First-principles data

1. 312 MAX phase Hf3C2Sn, neutral carbon monovacancy, 36 atoms per supercell: r²SCAN average displacement of first-nearest-neighbor atoms away from the defect site 0.073 Å, maximum host-atom displacement 0.087 Å
2. Ca3Au4Zn2In2 (P-3m1), neutral indium antisite on the zinc site, 33 atoms per supercell: r²SCAN average displacement of first-nearest-neighbor atoms away from the defect site 0.061 Å, maximum host-atom displacement 0.132 Å